Cl-doped Mo(110) (one substitutional Cl in the topmost layer), Cl displaced from the lattice site after relaxation by rev-vdW-DF2 (remark: this method missed its lab check on pure metals) -> substitution energy (Cl taken from gaseous HCl minus ½ H2, Mo returned to solid Mo) -1.00 eV, segregation energy (from the like site 4.4 Å deep, negative if this site is favored) -4.48 eV
Ru in place of one Si atom in the top plane of the Si-terminated hexagonal MoSi2(10-11) surface by rev-vdW-DF2 (remark: this method missed its lab check on pure metals; metastable, as a structure with a displaced host atom lies lower) -> substitution energy (Ru taken from solid Ru, Si returned to solid Si) 1.79 eV, segregation energy (from the like site 4.5 Å deep, negative if this site is favored) -0.31 eV
Ta in place of one Ru atom 3.9 Å below the stepped Ru(10-15) surface by RPBE on rescaled rev-vdW-DF2 geometries (remark: the same calculation in rev-vdW-DF2 missed its lab check on pure metals) -> substitution energy (Ta taken from solid Ta, Ru returned to solid Ru) -0.88 eV
Al/Co-terminated CoAl(110) with one outermost Al atom replaced by Ag by r2SCAN+rVV10 on rescaled rev-vdW-DF2 geometries (remark: the same calculation in rev-vdW-DF2 missed its lab check on pure metals; the slab may have a lower magnetic state) -> substitution energy (Ag taken from solid Ag, Al returned to solid Al) 2.21 eV, segregation energy (from the like site 4.1 Å deep, negative if this site is favored) -1.09 eV
Br occupying a single Al vacancy 2.7 Å below the γ-TiAl(110) surface with Al termination, indexed on the four-atom unit cell by RPBE on rescaled rev-vdW-DF2 geometries (remark: the same calculation in rev-vdW-DF2 missed its lab check on pure metals) -> substitution energy (Br taken from gaseous HBr minus ½ H2, Al returned to solid Al) 3.05 eV, segregation energy (from the like site 5.5 Å deep, negative if this site is favored) -0.06 eV
one In-for-Si substitution 6.1 Å deep in CoSi₂(111) with Si termination by r2SCAN+rVV10 on rescaled rev-vdW-DF2 geometries (remark: the same calculation in rev-vdW-DF2 missed its lab check on pure metals; the thin clean slab is slightly more stable with its upper planes slid) -> substitution energy (In taken from gaseous InH3 minus 3/2 H2, Si returned to solid Si) 0.08 eV
Sn in place of one Rh atom 1.2 Å below the Rh(110) surface by rev-vdW-DF2 (remark: this method missed its lab check on pure metals) -> substitution energy (Sn taken from solid α-Sn, Rh returned to solid Rh) -1.18 eV
one C atom filling a single Si vacancy in the uppermost plane of the Co/Si-terminated CoSi (100) facet by BEEF-vdW on rescaled rev-vdW-DF2 geometries (remark: the same calculation in rev-vdW-DF2 missed its lab check on pure metals; the clean slab may be magnetic) -> substitution energy (C taken from gaseous CH4 minus 2 H2, Si returned to solid Si) 3.65 eV
single Zn-for-Si substitution 5.4 Å under the terminating Sc plane of ScSi(010), axes c < a < b by RPBE on rescaled rev-vdW-DF2 geometries (remark: the same calculation in rev-vdW-DF2 missed its lab check on pure metals; run without spin, though it may be magnetic) -> substitution energy (Zn taken from solid Zn, Si returned to solid Si) 1.00 eV
one Mo atom filling a single Si vacancy in the uppermost plane of the Ni/Si-terminated NiSi (111) facet, cell edges b₀ < a₀ < c₀ by r2SCAN+rVV10 on rescaled rev-vdW-DF2 geometries (remark: the same calculation in rev-vdW-DF2 missed its lab check on pure metals; run without spin, though it may be magnetic; a whole plane shifted sideways, so it may depend on the slab's size; metastable, as a structure with a displaced host atom lies lower) -> substitution energy (Mo taken from solid Mo, Si returned to solid Si) 2.32 eV, segregation energy (from the like site 4.9 Å deep, negative if this site is favored) -0.47 eV
Zn_Ir defect 4.4 Å below the Ir(111) surface by RPBE on rescaled rev-vdW-DF2 geometries (remark: the same calculation in rev-vdW-DF2 missed its lab check on pure metals) -> substitution energy (Zn taken from solid Zn, Ir returned to solid Ir) 0.15 eV
substitutional Br at the Si site 2.1 Å below the Ru/Si-terminated CsCl-type RuSi(110) surface by RPBE on rescaled rev-vdW-DF2 geometries (remark: the same calculation in rev-vdW-DF2 missed its lab check on pure metals) -> substitution energy (Br taken from gaseous HBr minus ½ H2, Si returned to solid Si) 5.33 eV, segregation energy (from the like site 4.2 Å deep, negative if this site is favored) -0.17 eV
In on W's site in amorphous W2N, mean over sites by r²SCAN (remark: not checked against measurements; a learned potential made the glass) -> substitution energy (against bulk In and bulk W) 0.99 eV
B substituting for one Cu atom at a depth of 3.7 Å in Cu(110) by RPBE on rescaled rev-vdW-DF2 geometries (remark: the same calculation in rev-vdW-DF2 missed its lab check on pure metals; a whole plane shifted sideways, so it may depend on the slab's size) -> substitution energy (B taken from gaseous BH3 minus 3/2 H2, Cu returned to solid Cu) 0.99 eV
Sn_Pd defect 4.5 Å below the Pd(111) surface by RPBE on rescaled rev-vdW-DF2 geometries (remark: the same calculation in rev-vdW-DF2 missed its lab check on pure metals) -> substitution energy (Sn taken from solid α-Sn, Pd returned to solid Pd) -2.15 eV
MnP-type RhSi(011) slab with one Ni-for-Si substitution 1.4 Å from its Si-terminated surface, cell edges b₀ < a₀ < c₀ by r2SCAN+rVV10 on rescaled rev-vdW-DF2 geometries (remark: the same calculation in rev-vdW-DF2 missed its lab check on pure metals) -> substitution energy (Ni taken from ferromagnetic solid Ni, Si returned to solid Si) 2.71 eV, segregation energy (from the like site 4.2 Å deep, negative if this site is favored) -0.17 eV
Cl in place of one N atom 0.8 Å below the N-terminated ε-TaN(10-11) surface, Cl displaced from the lattice site after relaxation by rev-vdW-DF2 (remark: this method missed its lab check on pure metals; metastable, as the impurity lies lower away from the site) -> substitution energy (Cl taken from gaseous HCl minus ½ H2, N returned to gaseous NH3 minus 3/2 H2) -0.06 eV, segregation energy (from the like site 4.8 Å deep, negative if this site is favored) -5.75 eV
Hf substituting for one Al atom in the outermost atomic layer of Al-terminated θ-CuAl₂(001) by BEEF-vdW on rescaled rev-vdW-DF2 geometries (remark: the same calculation in rev-vdW-DF2 missed its lab check on pure metals; run without spin, though it may be magnetic) -> substitution energy (Hf taken from solid Hf, Al returned to solid Al) 0.19 eV, segregation energy (from the like site 4.7 Å deep, negative if this site is favored) 0.55 eV
one Mo-for-Si substitution 1.5 Å deep in IrSi(011) with Si termination, cell edges b₀ < a₀ < c₀ by r2SCAN+rVV10 on rescaled rev-vdW-DF2 geometries (remark: the same calculation in rev-vdW-DF2 missed its lab check on pure metals; a whole plane shifted sideways, so it may depend on the slab's size) -> substitution energy (Mo taken from solid Mo, Si returned to solid Si) 2.24 eV
tantalum incorporated at one lattice site of the silicon plane that terminates the (112) surface of tetragonal WSi₂ by BEEF-vdW on rescaled rev-vdW-DF2 geometries (remark: the same calculation in rev-vdW-DF2 missed its lab check on pure metals) -> substitution energy (Ta taken from solid Ta, Si returned to solid Si) 1.30 eV, segregation energy (from the like site 4.4 Å deep, negative if this site is favored) -0.27 eV
Ga in place of one Ta atom 0.8 Å below the Si-terminated TaSi2(10-12) surface, Ga relaxes off the site by RPBE on rescaled rev-vdW-DF2 geometries (remark: the same calculation in rev-vdW-DF2 missed its lab check on pure metals) -> substitution energy (Ga taken from gaseous GaH3 minus 3/2 H2, Ta returned to solid Ta) 0.56 eV, segregation energy (from the like site 4.2 Å deep, negative if this site is favored) -2.14 eV
F in place of one Si atom in the top plane of the Si-terminated C49-TiSi2(021) surface, axes a < c < b, F relaxes off the site by BEEF-vdW on rescaled rev-vdW-DF2 geometries (remark: the same calculation in rev-vdW-DF2 missed its lab check on pure metals; the real surface would probably be partly covered by its own adatoms) -> substitution energy (F taken from gaseous HF minus ½ H2, Si returned to solid Si) -1.31 eV, segregation energy (from the like site 5.4 Å deep, negative if this site is favored) -3.11 eV
single Br-for-Pt substitution 4.0 Å under the terminating Si plane of PtSi(011), cell edges b₀ < a₀ < c₀ by r2SCAN+rVV10 on rescaled rev-vdW-DF2 geometries (remark: the same calculation in rev-vdW-DF2 missed its lab check on pure metals; metastable, as a structure with a displaced host atom lies over 1 eV lower) -> substitution energy (Br taken from gaseous HBr minus ½ H2, Pt returned to solid Pt) 5.78 eV
one Hf-for-Al substitution 1.1 Å deep in Al₃Ti(110) with Al termination by r2SCAN+rVV10 on rescaled rev-vdW-DF2 geometries (remark: the same calculation in rev-vdW-DF2 missed its lab check on pure metals) -> substitution energy (Hf taken from solid Hf, Al returned to solid Al) 0.57 eV, segregation energy (from the like site 4.0 Å deep, negative if this site is favored) 0.01 eV
one Mo-for-Al substitution 1.1 Å deep in Al₃Ta(110) with Al termination by rev-vdW-DF2 (remark: this method missed its lab check on pure metals) -> substitution energy (Mo taken from solid Mo, Al returned to solid Al) 1.08 eV, segregation energy (from the like site 4.0 Å deep, negative if this site is favored) -0.30 eV
Mg in place of one W atom 4.4 Å below the W(110) surface by RPBE on rescaled rev-vdW-DF2 geometries (remark: the same calculation in rev-vdW-DF2 missed its lab check on pure metals) -> substitution energy (Mg taken from solid Mg, W returned to solid W) 1.23 eV
Cu in place of one Ni atom 4.2 Å below the Al/Ni-terminated NiAl(110) surface by r2SCAN+rVV10 on rescaled rev-vdW-DF2 geometries (remark: the same calculation in rev-vdW-DF2 missed its lab check on pure metals) -> substitution energy (Cu taken from solid Cu, Ni returned to ferromagnetic solid Ni) 0.82 eV
one Cl-for-Si substitution 3.2 Å deep in Mo₃Si(110) with Si termination by r2SCAN+rVV10 on rescaled rev-vdW-DF2 geometries (remark: the same calculation in rev-vdW-DF2 missed its lab check on pure metals) -> substitution energy (Cl taken from gaseous HCl minus ½ H2, Si returned to solid Si) 5.54 eV
O in place of one N atom 2.1 Å below the TiN(100) surface by rev-vdW-DF2 (remark: this method missed its lab check on pure metals; run without spin, though it may be magnetic) -> substitution energy (O taken from gaseous H2O minus H2, N returned to gaseous NH3 minus 3/2 H2) 0.33 eV
Si-terminated NiSi₂(111) with one Si atom in the surface plane replaced by Cl, Cl displaced from the lattice site after relaxation by rev-vdW-DF2 (remark: this method missed its lab check on pure metals; metastable, as the impurity lies lower away from the site) -> substitution energy (Cl taken from gaseous HCl minus ½ H2, Si returned to solid Si) 0.22 eV, segregation energy (from the like site 4.6 Å deep, negative if this site is favored) -2.62 eV
Sb substituting for one Ir atom at a depth of 2.3 Å in Al/Ir-terminated IrAl(110) by r2SCAN+rVV10 on rescaled rev-vdW-DF2 geometries (remark: the same calculation in rev-vdW-DF2 missed its lab check on pure metals) -> substitution energy (Sb taken from gaseous SbH3 minus 3/2 H2, Ir returned to solid Ir) 2.39 eV, segregation energy (from the like site 4.4 Å deep, negative if this site is favored) -1.42 eV
In-doped Pt(111) (one substitutional In in the topmost layer) by BEEF-vdW on rescaled rev-vdW-DF2 geometries (remark: the same calculation in rev-vdW-DF2 missed its lab check on pure metals) -> substitution energy (In taken from gaseous InH3 minus 3/2 H2, Pt returned to solid Pt) -3.98 eV, segregation energy (from the like site 4.6 Å deep, negative if this site is favored) -0.56 eV